Calculated properties

Compound, Space group, System, Functional, net magnetization [μB per atom]
CrHfC2, "I4_1/amd, no. 141", -, HSEsol, 0.48
MnSeS, "P3m1, no. 156", superlattice period 1 + 1, r2SCAN, 1.00